Al2Ga3BP6 (P3m1, no. 156), using the Ga3Al2BAs6 cell parameters
functional: hybrid DFT (HSE06)
mean distance to the nearest neighbour: 2.345 Å
mean distance from the P site to its first shell of neighbours: 2.403 Å

Ga2PAs (P3m1), +3.38% shear strain between [11-20] and [1-100]
functional: hybrid DFT (HSE06)
mean distance to the nearest neighbour: 2.392 Å
shortest distance from P to its first shell of neighbours: 2.376 Å
longest distance from P to its first shell of neighbours: 2.411 Å

full-Heusler AlFe2Ta, +2.4% biaxial strain parallel to (110), zero out-of-plane strain
functional: DFT (r2SCAN)
mean distance to the nearest neighbour: 2.560 Å
shortest distance from Ta to its first shell of neighbours: 2.562 Å
longest distance from Ta to its first shell of neighbours: 2.600 Å

monoclinic As2Se3 (P21/c), +2.25% biaxial strain in the (010) plane, other dimensions held
functional: r2SCAN+D3(BJ)
mean distance to the nearest neighbour: 2.414 Å
shortest distance from Se to its first shell of neighbours: 2.397 Å
longest distance from Se to its first shell of neighbours: 2.456 Å

GaNiPdTi (F-43m, no. 216), using the TiPdNiAl cell parameters
functional: DFT (r2SCAN)
mean distance to the nearest neighbour: 2.618 Å
mean distance from the Ga site to its 8 nearest neighbours: 2.618 Å

In3Al4P7 (R3m), +3.6% uniaxial strain along [1-100], other dimensions held
functional: DFT (PBEsol)
mean distance to the nearest neighbour: 2.418 Å
shortest distance from In to its first shell of neighbours: 2.517 Å
longest distance from In to its first shell of neighbours: 2.566 Å

CdAsO2Cl (P2_1/m, no. 11), using the CdSbO2Cl cell parameters
functional: DFT (r2SCAN)
mean distance to the nearest neighbour: 2.080 Å
mean distance from the As site to its 4 nearest neighbours: 1.958 Å

In2SbTe (P4/mmm, no. 123), using the Sc2SbTe cell parameters
functional: DFT (PBEsol)
mean distance to the nearest neighbour: 2.899 Å
mean distance from the In site to its 6 nearest neighbours: 2.902 Å

YNiO3 (R-3c), on the lattice of LaNiO3
functional: DFT (PBEsol)
mean distance to the nearest neighbour: 2.011 Å
mean distance from the Y site to its 9 nearest neighbours: 2.548 Å

BeMgSn2P4 (I-42m), on the lattice of BeMgSn2As4
functional: DFT (r2SCAN)
mean distance to the nearest neighbour: 2.411 Å
mean distance from the P site to its first shell of neighbours: 2.292 Å

MgCaGe (Pnma, no. 62), using the CaMgSi cell parameters
functional: DFT (r2SCAN)
mean distance to the nearest neighbour: 2.849 Å
mean distance from the Ge site to its 9 nearest neighbours: 2.987 Å

ZrScN (P-6m2, no. 187), +1.5% biaxial strain parallel to (11-20), zero out-of-plane strain
functional: DFT (r2SCAN)
mean distance to the nearest neighbour: 2.373 Å
shortest distance from N to its first shell of neighbours: 2.179 Å
longest distance from N to its first shell of neighbours: 2.355 Å

GaIrTiBa (F-43m, no. 216)
functional: DFT (PBEsol)
mean distance to the nearest neighbour: 2.909 Å
lattice constant a: 6.718 Å
mean distance from the Ba site to its 8 nearest neighbours: 2.909 Å

AlCo2La (R-3m, no. 166), using the LaPd2Al cell parameters
functional: DFT (r2SCAN)
mean distance to the nearest neighbour: 2.575 Å
mean distance from the Co site to its 10 nearest neighbours: 2.830 Å

Nb2SrBa2O8 (R-3m, no. 166), using the Ba2SrV2O8 cell parameters
functional: DFT (r2SCAN)
mean distance to the nearest neighbour: 1.985 Å
mean distance from the Nb site to its 4 nearest neighbours: 1.829 Å

Cu2W (I4/mmm, no. 139), using the TaCu2 cell parameters
functional: DFT (r2SCAN)
mean distance to the nearest neighbour: 2.595 Å
mean distance from the W site to its 12 nearest neighbours: 2.727 Å

Mo2Si (I4/mcm, no. 140), applied [100]–[001] shear of +3.6%
functional: DFT (r2SCAN)
mean distance to the nearest neighbour: 2.499 Å
shortest distance from Mo to its first shell of neighbours: 2.519 Å
longest distance from Mo to its first shell of neighbours: 3.163 Å

Ga2ZnSiN4 (I-42m, no. 121), using the ZnIn2SiN4 cell parameters
functional: DFT (r2SCAN)
mean distance to the nearest neighbour: 1.929 Å
mean distance from the Ga site to its 4 nearest neighbours: 2.059 Å

TiTaNb2 (F-43m), on the lattice of TiTaW2
functional: DFT (r2SCAN)
mean distance to the nearest neighbour: 2.770 Å
mean distance from the Nb site to its 8 nearest neighbours: 2.770 Å

MoNb4Ta (Cmmm, no. 65), +2% [100] uniaxial strain, lateral dimensions fixed
functional: DFT (r2SCAN)
mean distance to the nearest neighbour: 2.809 Å
shortest distance from Nb to its first shell of neighbours: 2.784 Å
longest distance from Nb to its first shell of neighbours: 3.330 Å

GaNaAs (C2/m, no. 12), applied [001]–[010] shear of +3.38%
functional: hybrid DFT (HSE06)
mean distance to the nearest neighbour: 2.659 Å
shortest distance from Ga to its first shell of neighbours: 2.516 Å
longest distance from Ga to its first shell of neighbours: 2.612 Å

BaS2O6 (R3, no. 146), using the CaS2O6 cell parameters
functional: r2SCAN+D3(BJ)
mean distance to the nearest neighbour: 1.605 Å
mean distance from the Ba site to its 6 nearest neighbours: 2.831 Å

Sn2Si2CGe3 (Amm2, no. 38), -4.5% [001] uniaxial strain, lateral dimensions fixed
functional: DFT (r2SCAN)
mean distance to the nearest neighbour: 2.253 Å
shortest distance from Ge to its first shell of neighbours: 2.314 Å
longest distance from Ge to its first shell of neighbours: 2.554 Å

ZnCuIr2 (P4mm, no. 99), +1.5% [100] uniaxial strain, lateral dimensions fixed
functional: DFT (r2SCAN)
mean distance to the nearest neighbour: 2.631 Å
shortest distance from Cu to its first shell of neighbours: 2.603 Å
longest distance from Cu to its first shell of neighbours: 2.761 Å

TiZrBa2O6 (C2/m, no. 12), using the Sr2ZrTiO6 cell parameters
functional: hybrid DFT (HSE06)
mean distance to the nearest neighbour: 2.130 Å
mean distance from the Ba site to its 12 nearest neighbours: 2.833 Å

hexagonal gallium monotelluride (P6_3/mmc, no. 194), applied [11-20]–[1-100] shear of +5.4%
functional: r2SCAN+D3(BJ)
mean distance to the nearest neighbour: 2.536 Å
shortest distance from Te to its first shell of neighbours: 2.646 Å
longest distance from Te to its first shell of neighbours: 2.683 Å

Ca2GeSe4 (Ama2), on the lattice of Sr2GeSe4
functional: DFT (r2SCAN)
mean distance to the nearest neighbour: 2.556 Å
mean distance from the Ca site to its 8 nearest neighbours: 3.300 Å

Au5Mn (P-62m, no. 189), applied [0001]–[1-100] shear of +4.5%
functional: DFT (r2SCAN)
mean distance to the nearest neighbour: 2.845 Å
shortest distance from Mn to its first shell of neighbours: 2.834 Å
longest distance from Mn to its first shell of neighbours: 2.964 Å

RuSbAs (Pmn2_1, no. 31), using the NiSbAs cell parameters
functional: DFT (r2SCAN)
mean distance to the nearest neighbour: 2.403 Å
mean distance from the Ru site to its 6 nearest neighbours: 2.484 Å

Zn4ScY (C2/m, no. 12), using the YScAg4 cell parameters
functional: DFT (PBEsol)
mean distance to the nearest neighbour: 2.818 Å
mean distance from the Zn site to its 10 nearest neighbours: 2.952 Å

BeCu2SnSe4 (I-42m), on the lattice of BeCu2SnS4
functional: DFT (r2SCAN)
mean distance to the nearest neighbour: 2.208 Å
mean distance from the Se site to its 4 nearest neighbours: 2.291 Å

IrLaH6 (R-3m, no. 166), +2.4% biaxial strain parallel to (11-20), zero out-of-plane strain
functional: DFT (r2SCAN)
mean distance to the nearest neighbour: 1.774 Å
shortest distance from H to its first shell of neighbours: 1.658 Å
longest distance from H to its first shell of neighbours: 1.658 Å